DFT results

* InGa4As2Sb3 [R3m], (11-20) surface, 6.4 Å film: PET-MAD-S 1.6 (machine-learned potential) surface energy σ 0.59 J m⁻²
* trigonal Sc3FeIn3Ge2 [P31m], neutral scandium on the germanium site, 27 atoms/cell: r²SCAN mean density of states in a window of roughly ±0.4 eV centred on E_F 0.593 states/eV per atom
* hexagonal WNiP [P-62m]: HSE mean density of states in a window of roughly ±0.4 eV centred on E_F 0.438 states/eV per atom
* orthorhombic Sc3Fe4Ge2Si2 [Immm]: r²SCAN (remark: not the ground state) mean density of states in a window of roughly ±0.4 eV centred on E_F 0.595 states/eV per atom, spin polarization near the Fermi level -29.21 %, maximum site-projected spin moment 2.455 Bohr magnetons
* CuC4N2H4Cl2, sheet: HSE ionization potential 6.90 eV
* Ir3InAl2 [P4/mmm]: r²SCAN mean density of states in a window of roughly ±0.4 eV centred on E_F 0.237 states/eV per atom
* cubic RhIn2 [Fm-3m], (1 1 1) surface plane, thickness t = 7.2 Å: LDA+SOC (remark: doubtful: it includes the strain energy of another functional's geometry) surface energy σ 1.05 J m⁻²
* tetragonal La3GaO [P4/mmm]: HSE theoretical bandgap energy 0.00 eV
* La2Ti2O7, (110) film, thickness t ≈ 12 Å (ordered-cell indices), S substitution at the outermost O sites: HSE theoretical smallest direct gap 4.355 eV
* orthorhombic NbMoSe4 [Pmma]: r²SCAN+rVV10 mean density of states in a window of roughly ±0.4 eV centred on E_F 0.519 states/eV per atom
* tetragonal HfIrSb [P-42m]: LDA atomic volume 20.7 Å³ per atom
* monoclinic BaSn5Te6 [C2/m], (0 1 0) surface plane, thickness t = 6.8 Å: rev-vdW-DF2 (remark: doubtful: it includes the strain energy of another functional's geometry) surface energy σ 0.60 J m⁻²
* rhombohedral ordered Ge0.125Si0.875 [R-3m], nitrogen dopant on a germanium site, +0.8% equibiaxial strain in (0001) ∥ cubic {111}, replacing 1 in every 4: GGA-PBEsol mean density of states in a window of roughly ±0.4 eV centred on E_F 0.442 states/eV per atom
* monoclinic Sn3Ge4Si5 [Cm], neutral missing tin atom (next to 2 Ge and 2 Si), 24-atom supercell, referenced to the pure elements: LDA (remark: doubtful: it includes the strain energy of another functional's geometry) E_form 1.62 eV
* orthorhombic Au3In5Sb [Imm2], (0 1 0) surface plane, thickness t = 7.0 Å: WC work function φ 4.13 eV
* cubic CaNi3O4 [Pm-3n]: r²SCAN a-axis length 5.397 Å
* tetragonal Y2Pt2Bi [P4/mbm], (1 0 0) surface plane, thickness t = 3.9 Å: HSE03+SOC (remark: doubtful: it includes the strain energy of another functional's geometry) surface energy σ 1.21 J m⁻²
* orthorhombic Cu4ZnAl3 [Pmma]: HSE mean density of states in a window of roughly ±0.4 eV centred on E_F 0.156 states/eV per atom
* Cu2CdSiS4 [Pmn21], Br substituting for S (site 2 of 3), 1 in 16: r²SCAN+D3(BJ) theoretical largest eigenvalue gap in the neighborhood of the Fermi level 0.700 eV, theoretical energy of the lowest unoccupied state relative to the highest occupied state 0.469 eV [measured: undoped Cu2CdSiS4 (wurtz-stannite, Pmn21): band gap = 2.45 eV (300 K, indirect)]
* tetragonal RbIn4 [I4/mmm], neutral missing indium atom (4-fold site), In-rich environment, 25 atoms per supercell: r²SCAN E_form 1.02 eV
* cubic ordered CaSi0.5Ge0.5O3 [Fm-3m]: HSE Voigt–Reuss–Hill shear modulus 149.8 GPa, Hill-averaged Young's modulus 367.7 GPa, Hill-averaged Poisson ratio 0.227, isotropic aggregate V_P 9.463 km/s, transverse acoustic velocity v_T in polycrystalline form 5.624 km/s, Θ_D (elastic) 869.2 K
* CaInBr3 [Cmcm]: HSE theoretical smallest direct gap 4.191 eV
* hexagonal Ca5Bi3O12 [P-62m]: r²SCAN mean density of states in a window of roughly ±0.4 eV centred on E_F 0.141 states/eV per atom
* Rb2CdF2Cl2 [I4/mmm], (100) surface, 11.4 Å film: HSE theoretical bandgap energy 5.01 eV
* tetragonal TbTi2Ga4 [I4/mmm], (1 0 1) surface plane, thickness t = 8.4 Å: r²SCAN (remark: doubtful: the cell isn't fully relaxed) mean density of states in a window of roughly ±0.2 eV centred on E_F 0.583 states/eV per atom, spin polarization near the Fermi level 0.55 %, maximum site-projected spin moment 6.114 Bohr magnetons
* orthorhombic ordered Sc0.2In0.6Ga0.2N [Imm2], (1 0 0) surface plane, thickness t = 6.9 Å: GGA-PBEsol (remark: doubtful: the cells may differ in a second way, such as a distortion that only some of them made, so their differences needn't come from the stated change) surface energy σ 1.40 J m⁻²
* tetragonal ordered FeS0.5Se0.5 [P4mm]: rev-vdW-DF2 mean density of states in a window of roughly ±0.4 eV centred on E_F 0.748 states/eV per atom
* parkerite-type Ni3Bi2Se2, platinum dopant on a nickel site (site 1 of 3), on 1 of 12 sublattice sites: HSE substitutional energy -0.20 eV
* monoclinic In3Se2S2 [C2/m], (1 1 0) surface plane, thickness t = 14.8 Å: GGA-PBEsol theoretical smallest direct gap 0.440 eV
* Hf2TaSe4Te2 [P3m1], neutral Ta vacancy, 36-atom cell, from the pure elements: SCAN+rVV10 (remark: doubtful: it includes the strain energy of another functional's geometry) E_form 1.45 eV
* Ti2TaMo3, (110) film, ~9 Å thick, outermost Ti replaced by Nb: r²SCAN work function φ 4.63 eV
* ordered GaTe0.5S0.5, germanium dopant on a gallium site (next to 1 Ga, 1 S and 2 Te) in a sheet, on 1 of 16 sublattice sites: r²SCAN+SOC (remark: doubtful) work function φ 3.90 eV